{"formula": "CsCl-type LiAg", "sg": "Pm-3m", "xc": "WC", "DOS near EF (about ±0.2 eV) [states/eV per atom]": 0.296, "average Fermi velocity [10⁵ m/s]": 10.01}
{"formula": "Na5PH2", "sg": "P4/mmm", "xc": "PBE+D3(BJ)", "remark": "without LO-TO splitting", "highest Γ-point phonon frequency [cm^-1]": 759}
{"formula": "trigonal ordered Na0.5Li0.5S", "sg": "P3m1, No. 156", "xc": "GGA-PBEsol", "V/N [Å³/atom]": 19.0}
{"formula": "monoclinic MnCdPI", "sg": "Cm, No. 8", "xc": "optB86b-vdW", "net magnetic moment μ [μ_B/atom]": 0.00}